Simulation summary

Hf1 N5 Ti1 Zr3 [#44] was studied in PBEsol, where its mean distance from Ti to its 6 nearest neighbours equals 2.202 Å. Within PBE+D3(BJ), tetrachlorotitanium [#13] is found to have a mean distance from Ti to its 6 nearest neighbours of 2.374 Å. Within r²SCAN, N6 Ti2 V1 W3 [#44] is found to have a mean distance from Ti to its 6 nearest neighbours of 2.156 Å. Within PBEsol, hafnium titanate [#13] is found to have a mean distance from Ti to its 6 nearest neighbours of 1.966 Å. Ge1 Hf1 O8 Ti1 Zr1 [#3] was studied in PBEsol, where its mean distance from Ti to its 6 nearest neighbours equals 1.974 Å and its mean distance from Ge to its 6 nearest neighbours equals 1.922 Å. Within PBE, Li1 Na1 O4 Ti2 [#12] is found to have a mean distance from Ti to its 6 nearest neighbours of 2.073 Å. lithium metatitanate [#15] was studied in PBEsol, where its mean distance from Ti to its 6 nearest neighbours equals 1.965 Å. Ca2Ti3O8 [C2/m] was studied in PBEsol, where its mean distance from Ti to its 6 nearest neighbours equals 1.968 Å.